DFT results

Task: estimate the rev-vdW-DF2 result for an antiparallel bilayer of HfSe2 sliding from AbC AcB to AbC BaC stacking (at -4% biaxial strain, sites lettered from the bottom, anions in capitals) (remark: the same calculation in r2SCAN+rVV10 missed its lab check; rough, as the gap is nearly or fully closed; sensitive to the choice of valence shells).
Answer: shear soliton width (Frenkel-Kontorova model) 4.35 nm